crystal	symmetry	method	result
As1 P3 Ru2	Pm	r2SCAN	electron DOS mass mde 1.4 m_e; 300 K effective density of conduction-band states NC 3.9e+19 per cm³; energy distance from the lowest conduction band to the next 0.30 eV; hole effective mass mh* 0.32 m_e; effective hole mass for density of states calculations 0.52 m_e; effective density of states at the valence band edge at 300 K 9.4e+18 per cm³
LiCeSnCl6	P-31c	r²SCAN+U	electron DOS mass mde 20 m_e; 300 K effective density of conduction-band states NC 2.2e+21 per cm³; energy of the next same-spin conduction band above the lowest conduction band 0.00 eV; energy separation to the opposite-spin conduction band minimum 0.76 eV; effective hole mass for density of states calculations 28 m_e; effective density of states at the valence band edge at 300 K 3.8e+21 per cm³
Br6 Cs1 Cu1 Mn1	P1	r²SCAN+U+rVV10	electron DOS mass mde 8.7 m_e; 300 K effective density of conduction-band states NC 6.4e+20 per cm³; energy of the next same-spin conduction band above the lowest conduction band 0.35 eV; hole effective mass mh* 5.4 m_e; effective hole mass for density of states calculations 9.6 m_e; effective density of states at the valence band edge at 300 K 7.5e+20 per cm³
Br4 Fe1 I3	Imm2	r²SCAN+U+rVV10	electron DOS mass mde 7.1 m_e; 300 K effective density of conduction-band states NC 4.7e+20 per cm³; energy of the next same-spin conduction band above the lowest conduction band 0.09 eV; hole effective mass mh* 2.8 m_e; effective hole mass for density of states calculations 2.6 m_e; effective density of states at the valence band edge at 300 K 1e+20 per cm³